At the r²SCAN+U level, NaCrF6 in R-3 (species: CrF5) shows an energy to give off solid CrF5 of 0.68 eV per formula unit of CrF₅ and a mass that the first step gives off as CrF5 of 77.8 %.